First-principles data

## CdFeMg6O8 in P4/mmm, neutral iron antisite on the magnesium site (Fe_Mg) (site 3 of 3), relative to the pure elements, supercell of 32 atoms
PBE results
defect formation energy: 3.51 eV

## alpha-quartz O2Si(10-10) surface, 10.0-Å-thick slab
PBEsol results
specific surface energy: 2.01 J m-2
experiment: surface energy = 1.03 J/m² (quartz, (10-10) face)

## I3Y in R-3
r2SCAN results
calculated band gap: 3.05 eV

## MgO4Sn3 in P21/m
PBEsol results
average nearest-neighbor distance around Sn (CN = 4): 2.234 Å

## Al6Cu3IrRu4 in Amm2, substitutional gallium on the aluminum site (Ga_Al) (site 3 of 6), dopant: Ga, 16.7%
rSCAN results
N(E) within ~0.4 eV of EF: 0.461 states/eV per atom

## ordered Ta0.5Nb0.5N in P-3m1
PET-OMAD-S (machine-learned potential) results
ΔHf: -1.16 eV/atom

## ZrO2 in P42/nmc, P substituting for O, 12.5% P
r2SCAN results
calculated width of the largest electronic gap close to EF: 1.757 eV
calculated E_gap (HOMO-LUMO): 0.000 eV
experiment: undoped ZrO2 (tetragonal, P42/nmc): band gap = 5.8 eV

## NiSeTe(11-20) surface in P3m1, 3.7-Å-thick slab
PBEsol results
valence band maximum below the vacuum level: 4.38 eV

## W2MoSi6 in C2/m, neutral Si vacancy (next to 3 Mo, 5 Si and 2 W), 27-atom cell, from the pure elements
PBEsol results
defect formation energy: 3.01 eV

## Cu3PTe4 in I-42m
PBEsol results
N(E) within ~0.4 eV of EF: 0.307 states/eV per atom

## Al3As2Sb in I-4m2
r2SCAN results
unit cell dimension a: 4.134 Å
c-axis lattice parameter: 17.53 Å
mass per unit volume: 3.908 g/cm^3
average distance from each atom to its closest neighbor: 2.509 Å
average nearest-neighbor distance around Sb (CN = 4): 2.626 Å

## ordered GaAs0.2Sb0.8(100) surface in I-4m2, 4.3-Å-thick slab
PBE results
average distance from each atom to its closest neighbor: 2.591 Å
film thickness measured between the outermost atomic centers: 2.969 Å
minimum nearest-neighbour distance: 2.428 Å

## CoFeNb8Si2 in P422
MACE-MPA-0 (machine-learned potential) results
polycrystalline shear wave velocity: 3.336 km/s
θD from elastic constants: 438.9 K

## Hf3ZrO8 in I-42m, neutral Li interstitial, 24-atom cell
PBE results
largest displacement of a host atom: 0.296 Å

## BiSbTe3 in R3m, atomically thin sheet, 1L
SCAN results
E_vac − E_CBM: 4.31 eV

## MgIn5 in P-62m, (10-10) surface, 5.0 Å film
r2SCAN results
remark: doubtful: the k-mesh, or the interpolation on it, may be too coarse
N(E) within ~0.2 eV of EF: 0.696 states/eV per atom

## CoFeO2(110) surface in P4/mmm, 6.3-Å-thick slab
revPBE results
remark: not the ground state
E_vac − EF: 3.46 eV

## ordered Sn0.5Si0.25Ge0.25O2 in C2
PW91 results
me*: 0.46 m₀

## AlInO3(10-10) surface in P63/mmc, 5.6-Å-thick slab
PBE+D3 results
remark: doubtful: it includes the strain energy of another functional's geometry
specific surface energy: 1.14 J m-2

## HfSn2 in P6222
PBE results
cell volume per atom: 22.7 Å3/atom

## hexagonal close-packed Ru
PBEsol results
N(E) within ~0.2 eV of EF: 0.833 states/eV per atom

## ordered CdS0.8Se0.2 in Cm
r2SCAN results
unit cell dimension a: 7.260 Å
cell length b: 4.191 Å
c-axis lattice parameter: 17.29 Å

## Sb2Se3 in Pnma, atomically thin sheet, 1L
PBE+D3 results
remark: doubtful
me*: 0.14 m₀

## B6P in R-3m, substitutional carbon on the boron site (C_B) (next to 5 B and 1 P), 1 out of 24
r2SCAN results
unit cell dimension a: 5.931 Å
c-axis lattice parameter: 11.90 Å
mean distance between the dopant and its 6 nearest neighbours: 1.775 Å
relative change in volume per atom: -0.643 %

## ordered Al0.5In0.5GaO3 in R3
HSE06@PBE results
calculated band gap: 3.95 eV

## PdPtSi2(010) surface in P21/m, 3.6-Å-thick slab
vdW-DF-cx results
N(E) within ~0.2 eV of EF: 0.622 states/eV per atom

## MgO6SnZn4 in Cm
rSCAN results
remark: doubtful: it includes the strain energy of another functional's geometry
ΔHf: -1.66 eV/atom

## Al2CoRh in P4/mmm
PBE results
polycrystalline P-wave velocity: 6.797 km/s
polycrystalline shear wave velocity: 3.883 km/s
θD from elastic constants: 552.2 K

## anatase-type O2Sn
rigid-ion Morse (force field) results
arithmetic mean of the Voigt and Reuss shear moduli: 67.09 GPa
E_Hill: 177.6 GPa
C11: 385.2 GPa
C12: 89.71 GPa
C13: 104.8 GPa
C33: 203.4 GPa
experiment: O2Sn (P42/mnm): Young's modulus = 236 GPa (298 K); O2Sn (rutile, P42/mnm): shear modulus = 101.67 GPa (298 K, Hill average from single-crystal constants, ultrasonic pulse)

## SnSiGe2 in P-4m2, neutral Sn-on-Ge antisite, 32-atom cell, from the pure elements
PBEsol results
defect formation energy: 0.25 eV

## ordered HgTe0.75Se0.25 in P-43m
PET-OMAD-S (machine-learned potential) results
ΔHf: -0.14 eV/atom

## TaMoSe4 in Cm, neutral Se vacancy (site 1 of 4), 36-atom cell, from the pure elements
rVV10 results
defect formation energy: 2.66 eV